- Fr2CsRbPt2H4 (space group Amm2): r2SCAN highest zone-centre vibration of the computed cell 1993 cm⁻¹, energy of mixing from Fr3CsPt2H4 and CsRb3Pt2H4 in the Amm2 structure 5.188 meV/atom